First-principles data

| compound | symmetry | case | method | remark | result |
|---|---|---|---|---|---|
| rhombohedral perovskite BaCeO$_3$ | - | element: O, temperature: 1200, vacancies: 2 | PET-OMat corrected by r2SCAN+U, by classical dynamics | - | log₁₀ of the oxygen self-diffusion coefficient (or its upper limit) from molecular dynamics with a DFT-corrected interatomic potential at 1200 K with 2% of O sites vacant -6.43 cm²/s; log O-ion conductivity (or upper bound) at 1200 K with 2% O vacancies -1.00 log₁₀ of S/cm; E$_a$ for O diffusion (2% O-site vacancies, DFT-corrected MLIP-MD) 0.47 eV |
| orthorhombic Ba$_2$In$_2$O$_5$ | - | element: O, temperature: 1200, vacancies: 2 | PET-MAD corrected by r2SCAN+U, by classical dynamics | - | log₁₀ of the oxygen self-diffusion coefficient (or its upper limit) from molecular dynamics with a DFT-corrected interatomic potential at 1200 K with 2% of O sites vacant -6.10 cm²/s; log O-ion conductivity (or upper bound) at 1200 K with 2% O vacancies -0.50 log₁₀ of S/cm; E$_a$ for O diffusion (2% O-site vacancies, DFT-corrected MLIP-MD) 0.67 eV |
| cubic Bi$_2$O$_3$ (bismuth oxide) | Fd$\bar{3}$m | element: O, temperature: 1200, vacancies: 2 | PET-MAD corrected by r2SCAN, by classical dynamics | - | log₁₀ of the oxygen self-diffusion coefficient (or its upper limit) from molecular dynamics with a DFT-corrected interatomic potential at 1200 K with 2% of O sites vacant -4.85 cm²/s; E$_a$ for O diffusion (2% O-site vacancies, DFT-corrected MLIP-MD) 0.41 eV |
| rhombohedral LaGaO3 | R-3c | element: O, temperature: 1200, vacancies: 2 | PET-MAD corrected by r2SCAN+U, by classical dynamics | - | log₁₀ of the oxygen self-diffusion coefficient (or its upper limit) from molecular dynamics with a DFT-corrected interatomic potential at 1200 K with 2% of O sites vacant -6.18 cm²/s; log O-ion conductivity (or upper bound) at 1200 K with 2% O vacancies -0.60 log₁₀ of S/cm; E$_a$ for O diffusion (2% O-site vacancies, DFT-corrected MLIP-MD) 0.46 eV |
| orthorhombic La$_4$Zn$_3$O$_9$ (lanthanum zinc oxide) | Pnma | element: O, temperature: 1200, vacancies: 2 | PET-MAD corrected by r2SCAN+U, by classical dynamics | - | log₁₀ of the oxygen self-diffusion coefficient (or its upper limit) from molecular dynamics with a DFT-corrected interatomic potential at 1200 K with 2% of O sites vacant -6.46 cm²/s; log O-ion conductivity (or upper bound) at 1200 K with 2% O vacancies -0.52 log₁₀ of S/cm |
| monoclinic Bi$_2$Mg$_8$O$_{11}$ (bismuth magnesium oxide) | P2$_1$ | element: O, temperature: 1200, vacancies: 2 | PET-MAD corrected by r2SCAN+U, by classical dynamics | - | log₁₀ of the oxygen self-diffusion coefficient (or its upper limit) from molecular dynamics with a DFT-corrected interatomic potential at 1200 K with 2% of O sites vacant -5.82 cm²/s; log O-ion conductivity (or upper bound) at 1200 K with 2% O vacancies -0.19 log₁₀ of S/cm; E$_a$ for O diffusion (2% O-site vacancies, DFT-corrected MLIP-MD) 0.53 eV |
| tetragonal CaCu$_2$O$_4$ (calcium copper oxide) | I4$_1$/a | - | PET-MAD corrected by r2SCAN+U, by classical dynamics | - | log₁₀ of the oxygen self-diffusion coefficient (or its upper limit) from molecular dynamics with a DFT-corrected interatomic potential at 1200 K with 2% of O sites vacant -7.75 cm²/s; log O-ion conductivity (or upper bound) at 1200 K with 2% O vacancies -2.31 log₁₀ of S/cm |
| lithium niobate-type MgTiO$_3$ | - | element: O, temperature: 1200, vacancies: 2 | PET-MAD corrected by r2SCAN+U, by classical dynamics | from simulated cells that differ widely | log₁₀ of the oxygen self-diffusion coefficient (or its upper limit) from molecular dynamics with a DFT-corrected interatomic potential at 1200 K with 2% of O sites vacant -7.69 cm²/s; log O-ion conductivity (or upper bound) at 1200 K with 2% O vacancies -2.01 log₁₀ of S/cm; E$_a$ for O diffusion (2% O-site vacancies, DFT-corrected MLIP-MD) 0.96 eV |
| double perovskite La$_2$MgSnO$_6$ | - | element: O, temperature: 1200, vacancies: 2 | PET-MAD corrected by r2SCAN+U, by classical dynamics | - | log₁₀ of the oxygen self-diffusion coefficient (or its upper limit) from molecular dynamics with a DFT-corrected interatomic potential at 1200 K with 2% of O sites vacant -6.86 cm²/s; log O-ion conductivity (or upper bound) at 1200 K with 2% O vacancies -1.49 log₁₀ of S/cm; E$_a$ for O diffusion (2% O-site vacancies, DFT-corrected MLIP-MD) 0.64 eV |
| anatase TiO2 | I41/amd | element: O, temperature: 1200, vacancies: 2 | PET-MAD corrected by r2SCAN+U, by classical dynamics | - | log₁₀ of the oxygen self-diffusion coefficient (or its upper limit) from molecular dynamics with a DFT-corrected interatomic potential at 1200 K with 2% of O sites vacant -6.36 cm²/s; log O-ion conductivity (or upper bound) at 1200 K with 2% O vacancies -0.11 log₁₀ of S/cm |
| rhombohedral SrPbO$_3$ (strontium lead oxide) | R$\bar{3}$c | element: O, temperature: 1200, vacancies: 2 | PET-MAD corrected by r2SCAN, by classical dynamics | - | log₁₀ of the oxygen self-diffusion coefficient (or its upper limit) from molecular dynamics with a DFT-corrected interatomic potential at 1200 K with 2% of O sites vacant -6.34 cm²/s; log10 partial ionic conductivity of oxygen at 1200 K with 2% of O sites unoccupied (DFT-corrected force-field MD, value or upper bound) -1.01 S/cm; E$_a$ for O diffusion (2% O-site vacancies, DFT-corrected MLIP-MD) 0.48 eV |
| tetragonal Cu$_2$MgO$_4$ (copper magnesium oxide) | I4$_1$/amd | - | PET-MAD corrected by r2SCAN+U, by classical dynamics | an upper limit | log₁₀ of the oxygen self-diffusion coefficient (or its upper limit) from molecular dynamics with a DFT-corrected interatomic potential at 1200 K with 2% of O sites vacant -7.69 cm²/s; log O-ion conductivity (or upper bound) at 1200 K with 2% O vacancies -2.19 log₁₀ of S/cm |
| rhombohedral PbHfO$_3$ (lead hafnium oxide) | R$\bar{3}$c | element: O, temperature: 1200, vacancies: 2 | PET-MAD corrected by r2SCAN, by classical dynamics | - | log₁₀ of the oxygen self-diffusion coefficient (or its upper limit) from molecular dynamics with a DFT-corrected interatomic potential at 1200 K with 2% of O sites vacant -7.25 cm²/s; log10 partial ionic conductivity of oxygen at 1200 K with 2% of O sites unoccupied (DFT-corrected force-field MD, value or upper bound) -1.73 S/cm; E$_a$ for O diffusion (2% O-site vacancies, DFT-corrected MLIP-MD) 0.63 eV |
| rhombohedral SrLa$_2$O$_4$ (strontium lanthanum oxide) | R$\bar{3}$m | element: O, temperature: 1200, vacancies: 2 | PET-MAD corrected by r2SCAN+U, by classical dynamics | - | log₁₀ of the oxygen self-diffusion coefficient (or its upper limit) from molecular dynamics with a DFT-corrected interatomic potential at 1200 K with 2% of O sites vacant -7.02 cm²/s; log O-ion conductivity (or upper bound) at 1200 K with 2% O vacancies -1.37 log₁₀ of S/cm; E$_a$ for O diffusion (2% O-site vacancies, DFT-corrected MLIP-MD) 0.77 eV |
| trigonal BaMgO$_2$ (barium magnesium oxide) | P3$_1$21 | element: O, temperature: 1200, vacancies: 2 | PET-MAD corrected by r2SCAN+U, by classical dynamics | an upper limit | log₁₀ of the oxygen self-diffusion coefficient (or its upper limit) from molecular dynamics with a DFT-corrected interatomic potential at 1200 K with 2% of O sites vacant -8.27 cm²/s; log O-ion conductivity (or upper bound) at 1200 K with 2% O vacancies -2.90 log₁₀ of S/cm |
| Sr2PbO4 | Pbam | element: O, temperature: 1200, vacancies: 2 | PET-MAD corrected by r2SCAN, by classical dynamics | perhaps an upper limit | log₁₀ of the oxygen self-diffusion coefficient (or its upper limit) from molecular dynamics with a DFT-corrected interatomic potential at 1200 K with 2% of O sites vacant -7.15 cm²/s |